Simulation summary

r2SCAN+rVV10 run on Ge(111), with one H on each top Ge atom, etch step (*Ge)3Ge(OH) + HF(g) → (*Ge)2GeF(OH) + *GeH (HF breaking the Ge-Ge back bond), 1.25 nm² cell (remark: this method missed its lab check on barriers; a structure isn't fully relaxed) finished: barrier height relative to the separated reactants = 1.55 eV